{"compound": "In3ZnCu8", "space_group": "No. 160", "method": "r2SCAN", "ε′(633 nm)": -17, "absorptive part ε_2 of the complex permittivity for 633 nm light": 20}
{"compound": "Sn2MnSc6", "space_group": "No. 189", "method": "r2SCAN", "ε′(633 nm)": 3.3, "absorptive part ε_2 of the complex permittivity for 633 nm light": 13}
{"compound": "Ti5NbCo4", "space_group": "P4/mmm", "method": "r2SCAN", "ε′(633 nm)": 7.3, "absorptive part ε_2 of the complex permittivity for 633 nm light": 21}
{"compound": "Nb3PSe3", "space_group": "No. 176", "method": "r2SCAN", "ε′(633 nm)": 2.6, "absorptive part ε_2 of the complex permittivity for 633 nm light": 11}
{"compound": "Rh4Mn3Ta", "space_group": "No. 123", "method": "r2SCAN", "ε′(633 nm)": 0.00, "absorptive part ε_2 of the complex permittivity for 633 nm light": 28}
{"compound": "BiCeSr2O6", "space_group": "No. 14", "method": "r2SCAN", "ε′(633 nm)": 3.1, "absorptive part ε_2 of the complex permittivity for 633 nm light": 5.7}
{"compound": "MnCrMoV", "space_group": "No. 216", "method": "r2SCAN", "ε′(633 nm)": 11, "absorptive part ε_2 of the complex permittivity for 633 nm light": 33}
{"compound": "Pt7Co", "space_group": "No. 225", "method": "r2SCAN", "ε′(633 nm)": -21, "absorptive part ε_2 of the complex permittivity for 633 nm light": 23}
{"compound": "IrCa", "space_group": "No. 194", "method": "r2SCAN", "ε′(633 nm)": 3.8, "absorptive part ε_2 of the complex permittivity for 633 nm light": 11}
{"compound": "PtCaP2", "space_group": "No. 10", "method": "r2SCAN", "ε′(633 nm)": 9.5, "absorptive part ε_2 of the complex permittivity for 633 nm light": 13}
{"compound": "Y2Ni3RhGa4", "space_group": "P-4m2", "method": "r2SCAN", "ε′(633 nm)": -6.5, "absorptive part ε_2 of the complex permittivity for 633 nm light": 16}
{"compound": "Zn4Au5", "space_group": "No. 193", "method": "r2SCAN", "ε′(633 nm)": -18, "absorptive part ε_2 of the complex permittivity for 633 nm light": 14}
{"compound": "Nb2WCr", "space_group": "P4/mmm", "method": "r2SCAN", "ε′(633 nm)": 2.1, "absorptive part ε_2 of the complex permittivity for 633 nm light": 27}
{"compound": "Al4Au3Y2Ge", "space_group": "No. 115", "method": "r2SCAN", "ε′(633 nm)": 1.0, "absorptive part ε_2 of the complex permittivity for 633 nm light": 17}
{"compound": "MgNi3C", "space_group": "Pm-3m", "method": "r2SCAN", "ε′(633 nm)": -0.22, "absorptive part ε_2 of the complex permittivity for 633 nm light": 16}
{"compound": "Ca2AgGeSi2", "space_group": "Fmmm", "method": "r2SCAN", "ε′(633 nm)": 16, "absorptive part ε_2 of the complex permittivity for 633 nm light": 12}